First-principles data

PBEsol gives antiperovskite La3AlN (Pm-3m) a formation energy of -0.81 eV per atom.
optB88-vdW predicts that CaReF6 (R-3) (remark: doubtful: it includes the strain energy of another functional's geometry) has a formation energy of -2.91 eV per atom.
PBEsol gives CsBaF3 (R3c) a formation energy of -3.36 eV per atom.
HSE06 gives YPdGa6 (P4/mmm) (remark: doubtful: it includes the strain energy of another functional's geometry) a formation energy of -0.51 eV per atom.
LDA predicts that NiIn6 (P4/mmm) (remark: doubtful: it includes the strain energy of another functional's geometry) has a formation energy of -0.01 eV per atom.
HSE06 gives Y2PtGe (Amm2) a formation energy of -1.23 eV per atom.
PET-OMat-S (machine-learned potential) predicts that arsenopyrite-type FeAsTe has a formation energy of -0.25 eV per atom.
LAK predicts that MgY2Cd (P4mm) has a formation energy of -0.13 eV per atom.
r2SCAN+D3(BJ) predicts that Cd8Se5Te3 (P3m1) (remark: doubtful: it includes the strain energy of another functional's geometry) has a formation energy of -0.63 eV per atom.
Experimentally, Ta3Si (P42/n) has a formation enthalpy of -154 kJ/mol (298 K). SevenNet-0 (machine-learned potential) predicts that Ta3Si (I4/mmm) has a formation energy of -0.17 eV per atom.
N12 predicts that Y2ZrRh3 (P-3m1) has a formation energy of -0.77 eV per atom.
HSE06 gives V5Cu (Cmmm) a formation energy of 0.06 eV per atom.
LAK gives MgHf2Zr (P4mm) a formation energy of 0.03 eV per atom.
PET-OMAD-S+D3(BJ) (machine-learned potential) gives CsKCa2Sb2 (P4mm) a formation energy of -0.83 eV per atom.
SCAN gives Hf2NbCN2 (I4/mmm) a formation energy of -1.55 eV per atom.
optB88-vdW gives Mg2GeSiN4 (I-4) a formation energy of -1.14 eV per atom.
PBEsol predicts that lanthanum digermanide (R-3m) has a formation energy of -0.60 eV per atom.
PBEsol predicts that Ag2BC2 (I4/mmm) has a formation energy of 1.22 eV per atom.
HSE06 gives Cd2Zn6S5Se3 (P3m1) (remark: doubtful: it includes the strain energy of another functional's geometry) a formation energy of -0.87 eV per atom.
PBEsol predicts that Cd4HgSSeTe3 (Cm) has a formation energy of -0.40 eV per atom.
MS-B86bl predicts that MgHg2ZnTe4 (P-4m2) has a formation energy of -0.43 eV per atom.
HSE06 gives Cu2HgSnTe2Se2 (Fmm2) a formation energy of -0.32 eV per atom.
r2SCAN+rVV10 predicts that VTi2Se4Te2 (C2/m) has a formation energy of -0.99 eV per atom.
In experiments on InSe (rhombohedral, R3m), the formation enthalpy is -118 kJ/mol, or -0.6115 eV/atom (298 K). r2SCAN+D4 predicts that indium(II) selenide (Pnnm) has a formation energy of -0.65 eV per atom.